First-principles data

Calculations on HBr/In₂O₃(111) (bixbyite phase, coverage 3.4 nm⁻², clean starting surface) (lateral cell area of 1.78 nm²) with r2SCAN+rVV10 (remark: from a provisional projection) yield a mean ICOHP of the intact back bonds to In before the modification (surface O bonded to 1 H of the added atoms) of -4.17 eV and a mean ICOHP of the intact back bonds to In after the modification (surface O bonded to 1 H of the added atoms) of -2.80 eV.
Calculations on a random diamond-cubic Si0.917Sn0.083 alloy with DFT (r2SCAN) yield a mean Bader charge of Si of -0.01 e and a mean Bader charge of Sn of 0.16 e.
With r2SCAN+rVV10, we obtain for Rh_5 on α-cristobalite SiO₂(101) with 4.9 F/nm² (lowest total energy among the structures sampled, no cluster-surface reaction) (remark: this method missed its lab check; rests on an intact structure that is metastable against reacting with the surface) an energy per atom relative to the bulk metal of 2.88 eV, a binding energy per atom against free atoms (positive if bound) of 2.91 eV and an energy to split into adsorbed clusters of 3 and 2 atoms of 4.89 eV.
With HSE06-D3(BJ)//r2SCAN+rVV10 with a ωB97M-V cluster correction, we obtain for the etch step (*Si)2(*SiH)Si(OH) + HF(g) + H2O(g) → (*Si)(*SiH)SiF(OH) + *SiH + H2O(g) (HF breaking the Si-Si back bond, with H2O as the proton's relay) on Si(100)-(2×1) with mixed OH/H termination, one OH and one H on every dimer, all OH on a common side of the row (lateral cell area of 1.18 nm²) (remark: r2SCAN+rVV10 missed its lab check on barriers; a higher saddle may lie on the way) an activation barrier (from the adsorbed state) of 1.86 eV, a transition-state energy (relative to the separated reactants) of 0.54 eV and a reverse barrier (from the adsorbed products) of 2.06 eV.
With optB88-vdW//rev-vdW-DF2, we obtain for C₂H₄ on Rh(211) (simulation cell of 1.07 nm² in the surface plane) (remark: a forced packing, past saturation) a mean adsorption energy per adsorbate (negative if bound) (7.5 per nm²) of -0.75 eV.
With r2SCAN+rVV10, we obtain for polar Pca2₁ orthorhombic Hf₀.₅Zr₀.₅O₂ (fully relaxed, single Hf₁₆Zr₁₆O₆₄ SQS) a mean static permittivity (at fixed strain) of 22.9, a static permittivity along the long axis a (at fixed strain) of 20.0, a static permittivity along b (at fixed strain) of 24.8 and a static permittivity along the polar axis c (at fixed strain) of 23.8.
With r2SCAN-D4//ωB97X-D3(BJ), we obtain for the gas-phase reaction e + SnOBr → SnO + Br⁺ + 2e (remark: not checked against measurements) a thermochemical threshold energy at 0 K of 13.41 eV.
With HSE06 on r2SCAN+rVV10 geometries, we obtain for polar orthorhombic (Pca21) Hf0.5Zr0.5O2 with Mn on 9.38% of the cation sites and compensating vacancies on 4.69% of the O sites (stress-free, one quasi-random Zr15Hf14Mn3O61 cell) (remark: not checked against measurements) a computed band gap (counting any defect levels) of 3.17 eV.
Calculations on Si(nPr)Cl3 adsorbed on bare Mo(110) (associative (non-dissociative) adsorption at 0.89 nm⁻²) with rev-vdW-DF2 (remark: at best metastable, as a reacted form is lower in r2SCAN+rVV10) yield a shortest bond from adsorbate Cl to surface Mo of 2.69 Å.
Calculations on a single Ru adatom on two layers of pseudomorphic Ir on Ru(0001) with r2SCAN+rVV10 (remark: functionals disagree on its spin; the added element's arrangement is assumed) yield a distance to the nearest Ir atom (at its lowest site) of 2.44 Å, a height above the clean surface's outermost atom (at its lowest site) of 1.84 Å, a Bader charge (at its lowest site) of 0.34 e, a magnitude of its Hirshfeld spin moment (at its lowest site) of 2.07 μB and an energy in the hcp hollow less that in the fcc hollow of -0.138 eV.
With hybrid DFT (HSE06), we obtain for Mn on Se's site in free-standing monolayer 2H-WSe2 (remark: a hybrid suits the metal reservoir poorly; not checked against measurements) a formation energy when neutral (from α-Mn and solid Se) of 2.69 eV.
Calculations on the TiBr₄* + AlI₂* ⟶ AlBrI₂* + TiBr₃* step at the Al-terminated γ-TiAl (110) slab with optB88-vdW//rev-vdW-DF2 (remark: the same calculation in rev-vdW-DF2 missed its lab check; further bonds break past the saddle) yield an activation barrier from the separately adsorbed reactants of 0.27 eV.
Calculations on the gas-phase dissociative electron attachment e⁻ + Ga(allyl)Me → GaMe + allyl⁻ with r2SCAN-D4//ωB97X-D3(BJ) (remark: not checked against measurements) yield a thermochemical threshold energy at 0 K of 0.46 eV.
Calculations on H interstitial in 2:3:1 (In:Ga:Zn) amorphous In-Ga-Zn oxide (average over sites) with DD-PBE0 + transition-state theory with r2SCAN prefactors (remark: a learned potential made the glass; not checked against measurements; in r2SCAN it would probably ionise first at some sites) yield a log10 of the lowest-barrier hop's rate per second (charge -1, H moves among the metals, at 100 °C) of 0.5, a log10 of the lowest-barrier hop's rate per second (charge -1, H moves among the metals, at 250 °C) of 4.1 and a log10 of the lowest-barrier hop's rate per second (charge -1, H moves among the metals, at 400 °C) of 6.2.
With r2SCAN-D4//ωB97X-D3(BJ), we obtain for the reaction ZrBr₃(g) → ZrBr₂(g) + Br(g) (remark: not checked against measurements) a bond dissociation energy at 0 K of 4.62 eV.
With HSE06 ΔSCF on r2SCAN+rVV10 geometries, we obtain for a surface O atom (bonded to 3 Al; accepting an H bond from O; 2.9 Å below the adsorbate-free surface's top heavy atom) beside intact adsorbed SiHCl3 on a-Al₂O₃ (7.2 OH/nm²) (at a coverage of 0.90/nm²) (remark: its lab check passed, but had no case like this; one small patch, and a learned potential made the glass; the surface is metastable, as it has a lower form; at best metastable, as a reacted form is lower; a bond of the surface opens) a core-level O 1s binding energy (from the vacuum level of the adsorbate-free surface, calibrated to one measured line) of 535.99 eV and a core-level O 1s binding-energy shift (relative to the substrate's own line) of 0.00 eV.
Calculations on the gas-phase dissociation (CF3)2C=CH2⁻ → CF3C(CF2)CH2 + F⁻ (parent molecule: hexafluoroisobutene) with ωB97M-V//ωB97X-D3(BJ) (remark: not checked against measurements) yield a dissociation energy at 0 K of 1.96 eV.
With PBEsol on r2SCAN+rVV10 geometries, we obtain for Al substituting for Hf paired with an O vacancy at the 180° domain wall on (010) in polar orthorhombic (Pca2₁) Hf₀.₅Zr₀.₅O₂ (for a complex in the +1 charge state at (0, 0, 0) and (0.25, -0.25, 0.25) of the nonpolar parent cell, one per 53 Å² of wall, 3-fold oxygen site, cation layers alternating along c, tetragonal distortion inverted, polar layers in registry, Pbca-like wall advancing as O moves through the cation plane) (remark: not checked against measurements) a barrier for the same area of wall without the defect of 0.729 eV.
Calculations on the (111) symmetric tilt boundary with tilt axis [1-10] in C11b WSi₂ with PBEsol + Landauer transport (remark: the same calculation in r2SCAN missed its lab check on pure metals' clean boundaries; sensitive to the cell, as the crystal has few channels) yield a specific resistance of 8.92 fΩ m², a mean electron reflection probability of 56.9 % and a Landauer conductance per area of 0.06375 ×10¹⁵ S/m².
Calculations on gaseous SbH with PBE0-D3(BJ) yield a Sb-H distance (centre to ligand) of 1.716 Å, an intrinsic atomic orbital charge on the central Sb of 0.08 e and a Bader charge on the central Sb of 0.33 e.
Calculations on the reaction C2H4(g) → C2H4* (addition to dangling bonds; one C atom bonds to each site) at two top atoms that surface each other across a trough (bare Si and bare C) on otherwise H-saturated 4H-SiC(11-20) (1.07 nm² slab cell) with rev-vdW-DF2//r2SCAN+rVV10 (remark: not checked against measurements) yield a reaction energy (from the separated reactants to the product) of -3.45 eV.
With r2SCAN+rVV10, we obtain for thiophene adsorbed on bare C54-TiSi2(001) (associative (non-dissociative) adsorption at 0.64 nm⁻²) (remark: the thin slab distorts; the surface is metastable, as it has a lower form) a deformation energy of the surface of 0.40 eV, a deformation energy of the adsorbate of 2.20 eV, an interaction energy of the deformed adsorbate and surface of -4.38 eV and a nonlocal dispersion term of the adsorption energy of -0.46 eV.
With transition-state theory on rev-vdW-DF2//r2SCAN+rVV10, we obtain for the reaction [C6H13S]* + Ru(tmm)(CO)3 → [C6H13S]Ru(tmm)(CO)2* + CO (Ru(tmm)(CO)3 = tricarbonyl(trimethylenemethane)ruthenium) at a full inhibitor layer of hexanethiol (bound by HexSH → C6H13S* + ½ H2; 5.6 per nm²) on TiN (100), bare (at a gas pressure of 10 Pa, in a 1.78 nm² simulation cell) (remark: not checked against measurements; from a constrained structure, not a true saddle; its electronic state is in doubt; the final products' energy is unknown; with estimated vibrations) a log10 of the net rate per site in s⁻¹, ignoring competing reactions (150 °C) of -82.3, a log10 of the net rate per site in s⁻¹, ignoring competing reactions (250 °C) of -67.0 and a log10 of the net rate per site in s⁻¹, ignoring competing reactions (350 °C) of -56.6.
Calculations on Si on Hf's site in monoclinic HfO2 in P21/c (neutral, Si relaxed off the site) with hybrid DFT (HSE06) yield a distance from Si to O (the nearest O among the neighbors of Si and of its starting site) of 1.64 Å, a stretching force constant between Si and O (the nearest O among the neighbors of Si and of its starting site) of 20.2 eV/Å², a distance from Si to O (the 2nd nearest O among the neighbors of Si and of its starting site) of 1.66 Å, a stretching force constant between Si and O (the 2nd nearest O among the neighbors of Si and of its starting site) of 18.1 eV/Å², a distance from Si to O (the 3rd nearest O among the neighbors of Si and of its starting site) of 1.70 Å and a stretching force constant between Si and O (the 3rd nearest O among the neighbors of Si and of its starting site) of 13.1 eV/Å².
With DFT (r2SCAN), we obtain for an O atom (bonded to 2 In and 2 Zn; 2.91 Å from the defect) at an O vacancy (charge 0; the missing O was bonded to 1 In, 1 Ga and 2 Zn; nearest metals Ga at 1.6 Å, Zn at 1.7 Å, In at 2.4 Å, Zn at 2.6 Å and Zn at 3.3 Å) in amorphous multicomponent oxide with In, Ga and Zn cations in a mole ratio of 1:1:4 (remark: such values missed their lab check; a learned potential made the glass) a quadrupole coupling C_Q of ¹⁷O of 3.43 MHz and a field-gradient asymmetry η of 0.77.
With scalar-relativistic LDA, we obtain for an isolated pair of neutral N and As atoms (lowest electronic state found, relative to the separate atoms) (remark: not checked against measurements) an interaction energy (0.125 Å apart) of 10910.4 eV, an interaction energy (0.15 Å apart) of 7849.9 eV, an interaction energy (0.2 Å apart) of 4471.0 eV, an interaction energy (0.25 Å apart) of 2826.0 eV, an interaction energy (0.3 Å apart) of 1921.8 eV and an interaction energy (0.35 Å apart) of 1318.5 eV.
Calculations on the splitting of the silicon model compound SiH₂F-SiH₃ at the Si-Si bond by the HF₂⁻ anion in water (3 extra explicit H2O, [etchant] = 1 M, associative pathway) with ωB97M-V/SMD//B3LYP-D4 (remark: this method missed its lab check) yield an electronic energy of the reactant complex relative to the separated reactants of -28.2 kJ/mol, an electronic energy of the first intermediate relative to the separated reactants (adduct) of -53.2 kJ/mol, an electronic energy of the second transition state relative to the separated reactants (Si-Si breaks) of 15.6 kJ/mol, an electronic energy of the second intermediate relative to the separated reactants (with the bond broken and a new group on the center) of 8.8 kJ/mol, an electronic energy of the third transition state relative to the separated reactants (Si-F forms and H transfer) of 10.7 kJ/mol and an electronic energy of the third intermediate relative to the separated reactants (with the bond broken and a new group on the center) of -17.6 kJ/mol.
With DFT (r2SCAN), we obtain for Nb substituting for Ta in amorphous Ru₅₀Ta₅₀ (average over sites) (remark: this method missed its lab check; a learned potential made the glass; only 2 sites gave a value; sites were chosen for an easy hop of the host's atom) an activation energy of the vacancy hop relative to Ta's own (barrier difference less binding) of -0.07 eV.
With DFT (r2SCAN), we obtain for rock-salt SnSb in Fm-3m (r2SCAN structure) (remark: without dispersion, so weakly bound layers or chains may lie too far apart) a product ρλ of resistivity and mean free path (constant mean free path) of 9.94 ×10⁻¹⁶ Ω m².
Calculations on the reaction O-Hf(NEtMe)3* + H2O → O-Hf(NEtMe)2(OH)* + HNEtMe (co-reactant's ligand exchange; following O-H* + Hf(NEtMe)4 → O-Hf(NEtMe)3* + HNEtMe; the grafted Hf is bonded to two O of the surface) on monoclinic ZrO₂(-111) with a bridging hydroxyl coverage of 4.5 OH/nm² (1.33 nm² slab cell) with transition-state theory on ωB97M-V//r2SCAN+rVV10 (remark: r2SCAN+rVV10 missed its lab check on barriers; a higher saddle may lie on the way; the barrier may be largely the molecule's release from another site) yield a log10 of the rate of crossing the barrier in s⁻¹ (from the gas at 1 Torr, per free site, 300 °C) of 2.3, a log10 of the rate of crossing the barrier in s⁻¹ (from the gas at 1 Torr, per free site, 400 °C) of 2.2, a log10 of the rate constant of crossing the barrier in s⁻¹ (from the adsorbed state, 100 °C) of -2.8, a log10 of the rate constant of crossing the barrier in s⁻¹ (from the adsorbed state, 200 °C) of 0.5, a log10 of the rate constant of crossing the barrier in s⁻¹ (from the adsorbed state, 300 °C) of 2.6 and a log10 of the rate constant of crossing the barrier in s⁻¹ (from the adsorbed state, 400 °C) of 4.1.
Calculations on the reaction [C5HF6O2]* + MoCl5 → Cl* + [C5HF6O2]MoCl4 at a full inhibitor layer of hexafluoroacetylacetone (enol) (bound by Hhfac + NH2* → C5HO2F6* + NH3; 1.7 per nm²), less one molecule per cell, on NH₂/NH-terminated amorphous Si₃N₄ (4.3 NH₂/nm², 4.3 NH/nm²) (at a gas pressure of 10 Pa, in a 1.16 nm² simulation cell) with transition-state theory on HSE06-D3(BJ)//r2SCAN+rVV10 (remark: not checked against measurements; a higher saddle may lie on the way; its edge-sharing tetrahedra may be unusually reactive; one patch of a glass that a learned potential made; other bonds change too; the slab has a lower form; with estimated vibrations) yield a log10 of the rate constant of the reaction from the adsorbed state in s⁻¹ (400 °C) of -4.1.
With HSE06 on r2SCAN geometries, we obtain for an O atom (bonded to 2 In and 1 Ga; 3.66 Å from the defect) at an O vacancy (charge 0; the missing O was bonded to 3 In and 1 Ga; nearest metals Ga at 1.5 Å, In at 1.8 Å, In at 2.3 Å, In at 2.8 Å and In at 3.8 Å) in amorphous multicomponent oxide with In, Ga and Zn cations in a mole ratio of 4:1:1 (remark: such values missed their lab check; a learned potential made the glass) a quadrupole coupling C_Q of ¹⁷O of 5.03 MHz.